First-principles data

Formula	Space group	Case	Theory	Remark	Result
hydroxylated m-ZrO2(-111) slab carrying 2.3 terminal OH, 2.3 bridging OH and 2.3 H2O per square nanometre	-	reaction O-H* + AlCl3 → O-AlCl2* + HCl (first ligand exchange), in-plane supercell area of 1.33 nm²	r2SCAN+rVV10	other bonds change too	length of the new Al-O bond in the product 1.81 Å
single In adatom on Si(100)-(2×1):Cl (1 Cl per Si dimer atom)	-	-	transition-state theory on r2SCAN+rVV10	this method missed its lab check on barriers; may depend on the cell and k-mesh	rate per path of hopping in the easiest direction (25 °C) 1.2e+06 s⁻¹; rate per path of hopping in the easiest direction (100 °C) 1.8e+07 s⁻¹; rate per path of hopping in the easiest direction (250 °C) 4e+08 s⁻¹; rate per path of hopping in the easiest direction (400 °C) 2.2e+09 s⁻¹
P on Si's site with added H near the interface of HfSiO4 on Si(001)	-	3.2 Å into the Si from interface 1, the upper (001) face of Si against HfSiO4	DFT-HSE06	one site in one model; its depth differs with its charge; this method missed its lab check	transition level above valence band of Si (+2/0) 0.64 eV
a Ge dangling bond (backed by two Si and one Ge) near the interface of SiO2 on relaxed Si0.5Ge0.5(001)	-	0.5 Å into the Si0.5Ge0.5 from interface 2, total charge 0, reaction: Ge• + HF → Ge-F + H	r2SCAN+rVV10 + transition-state theory with a kT/h prefactor	one path at one site in one model; the released atom ends up bonded, not free; not checked against measurements	log10 of the zero-point-corrected forward rate per second (at 125 °C) 1.4; log10 of the zero-point-corrected forward rate per second (at 400 °C) 6.4; log10 of the zero-point-corrected reverse rate per second (at 125 °C) -1.2; log10 of the zero-point-corrected reverse rate per second (at 400 °C) 4.8
interstitial O near the interface of amorphous SiO2 on amorphous InGaZnO4 (model 2)	-	1.1 Å into the amorphous SiO2 from interface 2, bonded to 1 In + 1 O at charge +1, bonded to 3 In at charge -2	HISS	one site in one model; a metastable level in HSE06; the glass itself may hold the carrier; includes a wider rearrangement of the stack; the defect moves or rebonds away from this site; not converged with the cell's size; the same calculation in HSE06 missed its lab check	transition level above valence band of amorphous InGaZnO4 (0/-1) 2.74 eV
alpha-Al2O3	R-3c	Co on Al's site, net spin 2 μB at charge 0 and 3 μB at charge -1, in a metastable form at charge 0	DFT-HSE06	a lower electronic state was found; such values missed their lab check	emission width at 0 K (electron capture at charge 0) 0.76 eV; emission width at 0 K (hole capture at charge -1) 0.69 eV
NiAl	Pm-3m, #221	substitutional Be on the Al site, chemical-potential range limited by precipitation of the pure elements or by vacancies forming spontaneously, without other compounds as competing phases	DFT-r2SCAN	not checked against measurements	solution energy (Ni-rich, Be from bulk Be) -0.51 eV; solution energy (Al-rich, Be from bulk Be) 0.55 eV
clean (01-12) facet of α-Fe2O3	-	reaction Fe(OCH3)2* + CH3OH(g) → Fe(OCH3)3* + H* (on O) at a top Fe atom (originally bonded to 5 O), surface area of 1.35 nm² per cell	HSE06-D3(BJ)//r2SCAN+rVV10	not checked against measurements	reaction energy of the ligand's uptake -1.49 eV